DFT (PBEsol) predicts that BaSrTi2O6 in Pmm2 has an electron effective mass m* of 0.64 m_0.